Simulation summary

1. WTaS3Se (space group P3m1): LDA atomic volume 18.0 A^3/atom
2. MnNiIrPt (space group Pmmm): PBEsol+DMFT largest long-lived d-shell local moment in the paramagnetic state 3.418 μB, maximum short-time (τ = 0) d-shell moment 3.627 μB